DFT results

The reaction C11H19O2* + H* → Hthd at a full inhibitor layer of 2,2,6,6-tetramethyl-3,5-heptanedione (enol) (bound by Hthd + NH2* → C11H19O2* + NH3; 1.7 per nm²) on amorphous Si3N4 with 4.3 NH2 and 4.3 NH per 100 Å² of surface (slab cell with a surface area of 1.16 nm²) was studied in HSE06-D3(BJ)//r2SCAN+rVV10 (remark: r2SCAN+rVV10 missed its lab check on layers' densities and losses; its edge-sharing tetrahedra may be unusually reactive; one patch of a glass that a learned potential made; the slab has a lower form), where its reaction energy (to the separated products) equals 4.00 eV.
Within DFT-HSE06, C on O's site next to N on O's site in β-Ga2O3 in C2/m (charge 0, spin 1/2, on the O site with 3 Ga at a mean 1.87 Å and the O site with 3 Ga at a mean 1.87 Å, about Cs symmetry, nucleus: Ga with 3 O at 1.83 to 1.86 Å and 1 C at 2.05 Å, 2.05 Å from the atom with the most spin, mean of 2 alike) (remark: this charge is never the stable one; the isotropic part lacks core polarization) is found to have an isotropic ⁶⁹Ga hyperfine coupling a of 409 MHz and an axial ⁶⁹Ga hyperfine coupling b (A∥ = a + 2b) of 35.0 MHz.
Within transition-state theory on RPBE//r2SCAN+rVV10, the etch step CHF3(g) → CHF2 (on 1 Si) + F (on 1 Si) (CHF3 breaking its C-F bond) on clean (010) facet of NiSi (space group No. 62, Pnma setting, b shortest) (A = 1.13 nm² per surface cell) (remark: not checked against measurements; a structure isn't fully relaxed; the surface is metastable, as it has a lower form) is found to have a log10 of the rate of crossing the barrier in s⁻¹ (from the gas at 1 Torr, per free site, 25 °C) of -17.1, a log10 of the rate of crossing the barrier in s⁻¹ (from the gas at 1 Torr, per free site, 250 °C) of -8.7 and a log10 of the rate of crossing the barrier in s⁻¹ (from the gas at 1 Torr, per free site, 600 °C) of -4.0.
Within DFT-r2SCAN, the lithium–silicon complex (Li_{Ga}–Si_{Ga}) in hexagonal GaN (charge -1, Cs symmetry, local vibrational mode: the highest of 5 found about its light atoms, mainly a stretch of N-Si) (remark: further local modes may be missing) is found to have an isotope shift of the harmonic wavenumber (³⁰Si in place of ²⁸Si at the defect's Si) of -6.6 cm-1 and an isotope shift of the harmonic wavenumber (¹⁵N in place of ¹⁴N at an N 1.72 Å from the defect's Si) of -20.7 cm-1.
The carbon–carbon complex (C_{O}–C_{O}) in monoclinic HfO2 (charge -2, at a 4-fold site of O and a 3-fold site of O, C1 symmetry, local vibrational mode: the highest of 2, mainly a stretch of C-C) was studied in DFT-r2SCAN (remark: its lab check passed, but had no case like this), where its harmonic wavenumber equals 965 cm-1 and its harmonic wavenumber (¹³C in place of ¹²C at both of the defect's C) equals 928 cm-1.
The substitutional Ru-S pair (both on Cu sites) in Cu in Fm-3m (supercell of 108 sites, pair distance 2.30 Å, ideal sites 2.53 Å apart, 4 shared host neighbours) was studied in PBEsol on rescaled r2SCAN geometries (remark: the same calculation in r2SCAN missed its lab check on indium's pairs in Cu and Ag), where its binding energy (positive if they attract) equals 0.217 eV.
Within DFT-r2SCAN, F_O in amorphous In-Ga-Zn-O (In:Ga:Zn = 3:1:2) (charge +1, as a fluoride ion, with F bonded to In at 2.20 Å, In at 2.31 Å, In at 2.41 Å, In at 2.42 Å) (remark: a learned potential made the glass) is found to have a highest harmonic wavenumber of the defect's atoms, with the host held of 364 cm-1 and a Bader charge of that F of -0.80 e.
Within r2SCAN ΔSCF on HSE06 geometries, a Si atom (bonded to 4 O at 1.60 to 1.68 Å; 0.4 Å into the amorphous SiO2 from the interface) in a stack of a-SiO2/β-Ga2O3(001) (remark: atoms' shifts narrowly missed their lab check; one small model of the interface; the frozen core made Si's shifts 12% too large in test molecules) is found to have a core-level Si 2p binding-energy shift (relative to the mean line inside the amorphous SiO2) of -0.44 eV.
Within DFT-r2SCAN, an extra N atom in amorphous Ta4N5 (mean over cells) (remark: not checked against measurements; the glass itself settled at a site, which makes this unsure; a most stable site has a host atom moved to another place, and a lower one may have been missed; a learned potential made the glass) is found to have a zero-point correction to the solution energy at the most stable site (from N2 gas) of 0.03 eV.
Within DFT-r2SCAN, fluorine at the coincidence-lattice interface of tungsten (110) with the nitrogen-terminated (111) face of TiN (solute coverage 1 atom per 0.99 nm², 14:13 coincidence cell, 0.8° rotation, TiN strained 0.8% and -2.2%) (remark: this method missed its lab check; an idealized interface, with no sites tried inside the TiN) is found to have a Rice-Wang change in the work of separation per solute atom (negative if embrittling) (solute on the W fracture surface) of -3.17 eV and a change in the work of separation per area (solute on the W fracture surface) of -0.51 J/m².
Interstitial cobalt in rutile SnO2 in P42/mnm was studied in DD-RSH-CAM (remark: a lower state may be missing; this method missed its lab check on levels), where its emission width at 300 K (electron capture at charge +3) equals 0.69 eV.
Within CCSD(T)//ωB97X-D3(BJ), the dissociative attachment process e + SnF(NH2)2 → F + Sn(NH2)2⁻ in the gas phase (remark: not checked against measurements) is found to have a thermochemical threshold energy at 0 K of 3.01 eV.